Compound, Space group, Theory, Remark, Heat of formation [eV/atom]
BeHg₄STe₄, Imm2, PBEsol, -, -0.17
HfNbCu, P4/nmm, RPA@r2SCAN, doubtful: it includes the strain energy of another functional's geometry, -0.08
Pd₃Rh, Pm-3m, HSE06, -, 0.10
HfTiZn₄, Pmmm, SevenNet-l3i5 (machine-learned potential), -, -0.26
CuGaGe, F-43m, r²SCAN, -, 0.03
Y₂PtTe, R3m, PBEsol, -, -1.26
ZrSn₂S₆, R-3, r2SCAN+D3(BJ), -, -0.95
SrAl2PtPb, I4mm, LDA, doubtful: it includes the strain energy of another functional's geometry, -0.67
Ca2Ir3As, R-3m, HSE06, -, -0.59
HgMg₃Te₂Se₂, Amm2, r2SCAN+SOC, doubtful: it includes the strain energy of another functional's geometry, -0.98
CuZnGa, P-62m, HSE06, doubtful: it includes the strain energy of another functional's geometry, -0.03
La₄N₂Se₃, C2/c, rev-vdW-DF2, doubtful: it includes the strain energy of another functional's geometry, -1.95